DFT results

The reaction O-H* + GaCl3 → O-GaCl2* + HCl on amorphous Al2O3 with 7.2×10¹⁴ OH/cm² (A = 1.11 nm² per cell) was studied in ωB97M-V//r²SCAN+rVV10 (remark: not checked against measurements; one patch of a glass that a learned potential made; other bonds change too; the slab has a lower form), where its ΔE, separated reactants → adsorbed products equals -1.11 eV, its ΔEr for non-interacting reactants going to non-interacting products equals -0.77 eV and its E_des of the gaseous product equals 0.34 eV.
Within r²SCAN+rVV10, the etch step (*O)2SnF2 + HCl(g) → (*O)SnClF2 + *OH (HCl breaking the Sn-O back bond; once the site has reacted with 1 HF; Sn in place of the reacting Si atom; the site also has a dative bond to *OH) on single-silanol-terminated (101) surface of α-cristobalite SiO2 with a hydroxyl density of 4.9 nm⁻² (simulation cell of 1.63 nm²) (remark: not checked against measurements) is found to have a reaction energy ΔE at the best site identified (product minus isolated reactants) of -1.15 eV.
Within optB88-vdW//rev-vdW-DF2, NH3* → NH2* + H* on Mo(321) (remark: not checked against measurements) is found to have a reaction energy with each species adsorbed separately of -1.31 eV.
the reaction H2O* + Cl* → HCl* + OH* on Ni/Si-terminated NiSi(111) was studied in r²SCAN+rVV10//rev-vdW-DF2 (remark: not checked against measurements), where its reaction energy with each species adsorbed separately equals 0.63 eV.
the reaction of adsorbed Al(CH3)3Cl with adsorbed RhCl2 to form adsorbed Al(CH3)2Cl and Rh(CH3)Cl2 on Rh(111) was studied in rev-vdW-DF2 (remark: this method puts whole depositions too far uphill; a pose with a barely broken bond is lower), where its reaction energy with each species adsorbed separately equals -1.09 eV.
Within r²SCAN+rVV10//rev-vdW-DF2, the reaction Ru(Me-amd)2(CO)2* + O* → Ru(Me-amd)(CO)2* + CH3NC(CH3)(O)NCH3* on Ru(10-15) (Me-amd: N,N'-dimethylacetamidinate) (remark: this method puts whole depositions too far uphill) is found to have a reaction energy with each species adsorbed separately of -0.32 eV.
The reaction RuCp2 → C10H9Ru* + H* (by C-H scission; RuCp2 = bis(cyclopentadienyl)ruthenium) at a full inhibitor layer of butylphosphonic acid (bound by BuPO3H2 → PC4H10O3* + ½ H2; 5.4 per nm²), less one molecule per cell, on bare Cu(111) (1.48 nm² cell) was studied in rev-vdW-DF2//r²SCAN+rVV10 (remark: not checked against measurements; the inhibitors move aside, over an unknown barrier; the reference layer relaxed to a lower form), where its ΔE, separated reactants → adsorbed products equals 3.10 eV.
Within rev-vdW-DF2, *CHNH → *CNH + *H on t-MoSi2(112) (tetragonal phase, Si-terminated) (remark: not checked against measurements) is found to have a reaction energy with each species adsorbed separately of -0.09 eV.
The reaction BH2* → BH* + H* (decomposition of an adsorbed fragment; the group's H moves to a surface Ge atom that is three or more bonds from its site, and its B atom bonds to a surface Ge atom that is two bonds from its site) at the two atoms of one dimer (Ge-BH2 and Ge-H) on otherwise bare Ge(001)-(2×1) strained −1.5% in plane (A = 2.48 nm² per surface cell) was studied in HSE06-D3(BJ)//r²SCAN+rVV10 (remark: not checked against measurements; the surface rearranged as it relaxed), where its ΔE_rxn, product at the best site found equals 0.58 eV.
Within r²SCAN+rVV10, the reaction [C4H9S]* + MoCl5 → Cl* + [C4H9S]MoCl4* at a full inhibitor layer of butanethiol (bound by BuSH → C4H9S* + ½ H2; 5.6 per nm²) on bare TiN(100) slab (A = 1.78 nm² per cell) (remark: not checked against measurements; in the adsorbed product the ligand only bridges to the surface; other bonds change too; the reference layer relaxed to a lower form) is found to have a ΔE, separated reactants → adsorbed products of 0.03 eV.
Within r²SCAN+rVV10//rev-vdW-DF2, AlClI3(a) → AlClI2(a) + I(a) on IrAl(110)-Al/Ir (remark: this method puts whole depositions too far uphill; a bond is so stretched that an adsorbate may be little more than its pieces) is found to have a reaction energy with each species adsorbed separately of -0.56 eV.
Within r²SCAN+rVV10, the etch step (*Si)SiCl3 + Cl(g) → *Si• + SiCl4(g) (Cl• breaking the last Si-Si back bond; once the site has reacted with 2 HCl) on Si(100)-(2×1) surface with every surface dimer terminated by one H per atom (surface area of 1.18 nm² per cell) (remark: not checked against measurements; without the halogen atom's spin-orbit coupling) is found to have an energy change of reaction, separated reactants to products after desorption of -2.29 eV.